Computed values

Within scalar-relativistic PBE0, an isolated system of one neutral bromine atom and one neutral bismuth atom (lowest electronic state found, relative to the separated-atom limit) (remark: not checked against measurements; lacks spin-orbit coupling, which matters here) is found to have an interaction energy (1.1 Å apart) of 170.5 eV, an interaction energy (1.2 Å apart) of 112.8 eV, an interaction energy (1.3 Å apart) of 75.53 eV, an interaction energy (1.4 Å apart) of 50.60 eV, an interaction energy (1.5 Å apart) of 33.57 eV and an interaction energy (1.6 Å apart) of 21.80 eV.
an isolated system of one neutral copper atom and one neutral mercury atom (lowest electronic state found, relative to the separated-atom limit) was studied in scalar-relativistic ωB97M-V (remark: not checked against measurements), where its interaction energy (0.35 Å apart) equals 8122.1 eV, its interaction energy (0.4 Å apart) equals 5543.5 eV, its interaction energy (0.45 Å apart) equals 3914.4 eV, its interaction energy (0.5 Å apart) equals 2818.7 eV, its interaction energy (0.6 Å apart) equals 1486.6 eV and its interaction energy (0.7 Å apart) equals 821.6 eV.
an isolated pair of neutral Mn and Mo atoms (lowest electronic state found, relative to the separate atoms) was studied in scalar-relativistic LDA (remark: not checked against measurements), where its interaction energy (0.6 Å apart) equals 953.1 eV, its interaction energy (0.7 Å apart) equals 520.2 eV, its interaction energy (0.8 Å apart) equals 284.8 eV, its interaction energy (0.9 Å apart) equals 159.9 eV, its interaction energy (1 Å apart) equals 90.85 eV and its interaction energy (1.1 Å apart) equals 50.92 eV.
Within scalar-relativistic Hartree-Fock, an isolated pair of neutral He and N atoms (lowest electronic state found, relative to the separate atoms) (remark: not checked against measurements) is found to have an interaction energy (0.6 Å apart) of 23.09 eV, an interaction energy (0.7 Å apart) of 13.73 eV, an interaction energy (0.8 Å apart) of 9.277 eV, an interaction energy (0.9 Å apart) of 7.135 eV, an interaction energy (1 Å apart) of 6.035 eV and an interaction energy (1.1 Å apart) of 5.387 eV.
Within scalar-relativistic Hartree-Fock, an isolated system of one neutral fluorine atom and one neutral rhodium atom (lowest electronic state found, relative to the separated-atom limit) (remark: not checked against measurements) is found to have an interaction energy (1.1 Å apart) of 32.12 eV, an interaction energy (1.2 Å apart) of 19.00 eV, an interaction energy (1.3 Å apart) of 10.82 eV, an interaction energy (1.4 Å apart) of 5.505 eV, an interaction energy (1.5 Å apart) of 2.278 eV and an interaction energy (1.6 Å apart) of 0.313 eV.
an isolated pair of neutral O and Tl atoms (lowest electronic state found, relative to the separate atoms) was studied in scalar-relativistic MP2 (remark: not checked against measurements; lacks spin-orbit coupling, which matters here), where its interaction energy (1.4 Å apart) equals 6.437 eV, its interaction energy (1.5 Å apart) equals 1.968 eV, its interaction energy (1.6 Å apart) equals -0.557 eV and its interaction energy (1.8 Å apart) equals -2.585 eV.
Within scalar-relativistic Hartree-Fock, an isolated system of one neutral argon atom and one neutral rhenium atom (lowest electronic state found, relative to the separated-atom limit) (remark: not checked against measurements) is found to have an interaction energy (0.3 Å apart) of 7817.1 eV, an interaction energy (0.35 Å apart) of 5231.5 eV, an interaction energy (0.4 Å apart) of 3613.4 eV, an interaction energy (0.45 Å apart) of 2541.8 eV, an interaction energy (0.5 Å apart) of 1827.4 eV and an interaction energy (0.6 Å apart) of 1014.4 eV.
Within scalar-relativistic r2SCAN, an isolated system of one neutral silicon atom and one neutral niobium atom (lowest electronic state found, relative to the separated-atom limit) (remark: not checked against measurements) is found to have an interaction energy (1.1 Å apart) of 68.49 eV, an interaction energy (1.2 Å apart) of 43.14 eV, an interaction energy (1.3 Å apart) of 27.00 eV, an interaction energy (1.4 Å apart) of 16.69 eV, an interaction energy (1.5 Å apart) of 9.961 eV and an interaction energy (1.6 Å apart) of 5.242 eV.